Q: What does r²SCAN give for CsLuCdTe$_3$ (Cmcm)?
A: The theoretical band gap E$_g$ is 1.91 eV.

Q: What does PBEsol give for half-Heusler YNiBi (F-43m)?
A: The shear modulus μ is 55 GPa and the E is 138 GPa.

Q: What does r²SCAN give for CrIr$_3$(110) (Pm$\bar{3}$m)?
A: The work function φ is 4.75 eV.

Q: What does PBEsol+DMFT at 600 K with a fixed double counting, paramagnetic give for TiTa$_4$ (R$\bar{3}$m)?
A: The theoretical paramagnetic-phase band gap from dynamical mean-field theory is 0.0 eV, the DFT+DMFT mass enhancement factor is 1.06, the DMFT-calculated electronic heat capacity coefficient per f.u. is 19.3 mJ/(mol K²), the max. local √⟨m_z²⟩ (DMFT) is 1.62 μB and the maximum persistent local moment μ$_{loc}$ (one Cartesian component, paramagnetic DMFT) is 0.23 μB.

Task: estimate the r²SCAN result for K$_2$RuO$_4$ (Pnma).
Answer: maximum magnetic moment on an individual atom 0.79 μB, saturation magnetic polarisation J$_s$ 0.00 T and energy of the lowest non-ferromagnetic order relative to the ferromagnetic state -4 meV per magnetic atom

Task: estimate the revTPSS result for C14 TiZn2 (P63/mmc).
Answer: maximum magnetic moment on an individual atom 0.87 μB, saturation magnetic polarisation J$_s$ 0.31 T, absolute spin polarisation at the Fermi level 26 % and energy of the lowest non-ferromagnetic order relative to the ferromagnetic state 52 meV per magnetic atom

Task: estimate the r²SCAN result for CuP$_2$ (P2$_1$/c).
Answer: density 4.35 g/cm3, energy relative to competing phases -23 meV per atom and cohesion energy 3.72 eV per atom
As measured, CuP2 (P21/c) has a density of 4.2 g/cm³ (CuP2 type, 298 K).

Task: estimate the r²SCAN+rVV10 result for ordered GaSb$_{0.5}$P$_{0.5}$ (I$\bar{4}$2d).
Answer: ΔH$_f$ -0.33 eV per atom

Task: estimate the r²SCAN+rVV10 result for Pt$_5$InP (P4/mmm).
Answer: theoretical band gap E$_g$ 0.00 eV

Task: estimate the r²SCAN result for Nb$_2$Mn$_9$Ge$_8$ (Pnma).
Answer: ΔH$_f$ -0.24 eV per atom

Q: What does DFT (r²SCAN) give for CuCrO4 (Cmcm)?
A: The starting DFT (r2SCAN) gap for G0W0 is 0.68 eV.

Task: estimate the HSE06 result for colquiriite-type LiCaCrF$_6$.
Answer: mean atomic volume 12.4 A^3/atom